Computed values

ScAg8Zn4 (C2/m), neutral Zn-on-Ag antisite (14-fold site), 26-atom cell | r²SCAN+rVV10+SOC | D(E) averaged from about 0.4 eV below to about 0.4 eV above E$_F$ 0.412 states/eV per atom
V$_2$CSi (P6$_3$/mmc, #194), point defect $\mathrm{C_{Si}}^{×}$, calculated in a cell of 32 atoms | optB86b-vdW | D(E) averaged from about 0.4 eV below to about 0.4 eV above E$_F$ 0.602 states/eV per atom
Sc$_6$O$_5$ (C2/m, #12) | mTASK | D(E) averaged from about 0.4 eV below to about 0.4 eV above E$_F$ 0.457 states/eV per atom
Zr$_4$Bi$_3$ (I$\bar{4}$3d, #220), point defect $\mathrm{Zr_{i}}^{×}$, calculated in a cell of 28 atoms | PBEsol | D(E) averaged from about 0.4 eV below to about 0.4 eV above E$_F$ 0.715 states/eV per atom
Ti$_2$TaB$_6$ (P$\bar{3}$1m, #162) | r²SCAN+SOC | D(E) averaged from about 0.4 eV below to about 0.4 eV above E$_F$ 0.213 states/eV per atom
CaCu$_2$Zn$_3$ (P6/mmm, #191), point defect $\mathrm{Ta_{Ca}}$, 1 out of 6 | r²SCAN | D(E) averaged from about 0.4 eV below to about 0.4 eV above E$_F$ 0.405 states/eV per atom
Au$_6$AgIn$_2$ (P4$_2$/mnm, #136) | r²SCAN | D(E) averaged from about 0.4 eV below to about 0.4 eV above E$_F$ 0.259 states/eV per atom
SrLaSi$_3$ (Cmcm, #63), point defect $\mathrm{Va_{Si}}^{×}$ (site 2 of 3), calculated in a cell of 30 atoms | HSE06 | D(E) averaged from about 0.4 eV below to about 0.4 eV above E$_F$ 0.376 states/eV per atom
Ta4Pt (I4/m), neutral Pt vacancy, 25-atom cell | HSEsol | D(E) averaged from about 0.4 eV below to about 0.4 eV above E$_F$ 0.610 states/eV per atom
Sr2Au6AgZn (C2/m), neutral Au vacancy (site 1 of 2), 30-atom cell | PBEsol | D(E) averaged from about 0.4 eV below to about 0.4 eV above E$_F$ 0.363 states/eV per atom
ZrTiZnGa (I$\bar{4}$m2, #119), point defect $\mathrm{Li_{Ga}}$, 12.5% Li-doped | PBEsol | D(E) averaged from about 0.4 eV below to about 0.4 eV above E$_F$ 0.789 states/eV per atom
TiTaNi$_2$Si$_4$ (Pmm2, #25) | PBEsol | D(E) averaged from about 0.4 eV below to about 0.4 eV above E$_F$ 0.614 states/eV per atom | G$_{VRH}$ 76.28 GPa | Young's modulus (Voigt–Reuss–Hill average) 198.9 GPa | ω$_{max}$(Γ) of the simulation cell 397.4 cm⁻¹ | Voigt-Reuss-Hill Poisson ratio ν$_{VRH}$ 0.304 | aggregate compressional wave velocity V$_P$ 6.117 km/s
HfZr3NbN5 (R3m), neutral B interstitial, 30-atom cell | rev-vdW-DF2 | D(E) averaged from about 0.4 eV below to about 0.4 eV above E$_F$ 0.304 states/eV per atom
Sc$_4$GeN$_3$ (P6$_3$/mmc, #194), point defect $\mathrm{Sn_{Ge}}$, 25% Sn-doped | r²SCAN | D(E) averaged from about 0.4 eV below to about 0.4 eV above E$_F$ 0.182 states/eV per atom
PtPdAg$_{14}$ (Amm2, #38), point defect $\mathrm{Va_{Ag}}^{×}$ (site 5 of 7), calculated in a cell of 32 atoms | r²SCAN+D3(BJ)-ATM | D(E) averaged from about 0.4 eV below to about 0.4 eV above E$_F$ 0.297 states/eV per atom
VRhMn$_2$Se$_8$ (P$\bar{1}$, #2) | rev-vdW-DF2 | D(E) averaged from about 0.4 eV below to about 0.4 eV above E$_F$ 0.581 states/eV per atom | spin polarisation in the vicinity of the Fermi level 23.88 % | maximum local spin moment 2.864 μB
IrCo2Ga (F-43m), Au substituting for Co (next to 4 Co and 4 Ir), 1 in 16 | optPBE-vdW | D(E) averaged from about 0.4 eV below to about 0.4 eV above E$_F$ 1.058 states/eV per atom | spin polarisation in the vicinity of the Fermi level -57.94 % | total magnetization of the cell 23.07 μB | maximum local spin moment 1.633 μB
Cu$_3$ZnTe$_4$ (P$\bar{4}$3m, #215) | PBEsol | D(E) averaged from about 0.4 eV below to about 0.4 eV above E$_F$ 0.540 states/eV per atom
Ti$_4$GeC$_2$Bi (P$\bar{6}$m2, #187), point defect $\mathrm{Bi_{Ti}}^{×}$ (site 2 of 2), calculated in a cell of 32 atoms | HSEsol | D(E) averaged from about 0.4 eV below to about 0.4 eV above E$_F$ 0.459 states/eV per atom
MgGa$_5$O$_8$ (F$\bar{4}$3m, #216), point defect $\mathrm{N_{O}}$ (next to 4 Ga), 6.25% N-doped | r²SCAN | D(E) averaged from about 0.4 eV below to about 0.4 eV above E$_F$ 0.050 states/eV per atom
tetragonal SrCuO$_2$, point defect $\mathrm{Ge_{Cu}}$, 1 out of 8 | PBEsol | D(E) averaged from about 0.4 eV below to about 0.4 eV above E$_F$ 0.138 states/eV per atom
Hf$_3$RhCoCuAl$_3$ (P$\bar{6}$, #174) | WC | D(E) averaged from about 0.4 eV below to about 0.4 eV above E$_F$ 0.423 states/eV per atom
magnetite (iron(II,III) oxide) (Fd$\bar{3}$m, #227) | OFR2 | D(E) averaged from about 0.4 eV below to about 0.4 eV above E$_F$ 0.718 states/eV per atom | spin polarisation in the vicinity of the Fermi level -52.42 % | maximum local spin moment 3.949 μB [measured: ordered moment = 4 μB (powder, for Fe, 298 K, A (tetrahedral) site, room temperature uncertain)]
V$_3$SiC (Cmcm, #63), point defect $\mathrm{N_{C}}$, 1 out of 6 | r²SCAN | D(E) averaged from about 0.4 eV below to about 0.4 eV above E$_F$ 0.599 states/eV per atom